## Mg2TaN3 (C2/m), interstitial Ta
DD-RSH-CAM results
remark: further charges may be stable
transition level above valence band (+2/+1): 2.39 eV
transition level below conduction band (+2/+1): 0.00 eV
transition level above valence band (+1/0): 2.39 eV
transition level below conduction band (+1/0): 0.00 eV

## (010) triclinic bismuth niobium oxide Bi3NbO7 surface (#2), outermost layer Bi, subsurface Bi and O, from the bulk band edges
DFT-r2SCAN results
electron affinity: 1.48 eV

## monoclinic Ca4GeN4 (#14), small hole polaron
DFT-r2SCAN results
trapping energy: 0.27 eV
level above valence band: 0.84 eV
distortion energy: 0.57 eV

## V12O29 (C2/m), (401) surface, ending in O (out of VO) over O, V (out of VO) and O
DFT-r2SCAN results
surface energy: 0.23 J/m²

## PtO2N2 (R-3m), C on O's site, in equilibrium with the phases into which the crystal would decompose
r2SCAN+rVV10 with HSE06 band edges results
remark: further charges may be stable
formation energy with Fermi level in mid gap: 4.80 eV

## Y5Rh2In4 (Pbam), neutral Rh vacancy, Rh-rich
DFT-r2SCAN results
defect formation energy: 1.69 eV

## orthorhombic zinc indium aluminum oxide ZnInAlO4 (#63), substitutional F on the O site (FO), site 8f at 0 0.24 0.52, in the growth that favours it most
r2SCAN with HSE06 band edges results
formation energy with Fermi level at valence band top (charge +1): -2.25 eV
formation energy with Fermi level at valence band top (charge 0): 1.05 eV

## orthorhombic BiO(IO3) (#29)
DFT-HSE06 results
calculated layer band gap: 3.68 eV